Computed values

monoclinic ordered In0.75Al0.25Sb [Pc, no. 7] by r2SCAN+rVV10 -> calculated bandgap energy 0.5 eV
hexagonal Mg3PtGa3Ge2 [P-62m, no. 189] by GGA-PBEsol -> calculated bandgap energy 0.0 eV
tetragonal Pb2MoWO8 [I-4, no. 82] by r²SCAN -> calculated bandgap energy 3.2 eV
tetragonal CsRb2ReO4 [I-42m, no. 121] by SCAN0 -> calculated bandgap energy 3.9 eV
monoclinic BaSiSe3 [C2/m, no. 12] by DD-RSH-CAM -> calculated bandgap energy 3.6 eV
Ca2SnI6 [R-3m] by HSE -> calculated bandgap energy 2.7 eV
Zn3STe2 [C222], -2.25% biaxial strain in the (001) plane by HSEsol -> calculated bandgap energy 1.1 eV
In3Al3As4P2 [Cm], at 2 GPa by HSE -> calculated bandgap energy 1.8 eV